Calculated properties

NaUN2 [R-3m]; r²SCAN; largest atomic moment 0.94 μB; magnetisation 0.00 T; lead of parallel spins over the best other order -10 meV per magnetic atom
TaFeSi [Pnma]; r²SCAN; largest atomic moment 2.17 μB; magnetisation 0.00 T; size of the spin polarisation at Fermi level 0.00 %; lead of parallel spins over the best other order -81 meV per magnetic atom
perovskite GdGaO3; PBE0; largest atomic moment 6.87 μB; magnetisation 0.00 T; lead of parallel spins over the best other order -1 meV per magnetic atom
Ti5Te4 [I4/m]; r²SCAN+rVV10; largest atomic moment 1.07 μB; magnetisation 0.00 T; size of the spin polarisation at Fermi level 0.00 %; lead of parallel spins over the best other order -27 meV per magnetic atom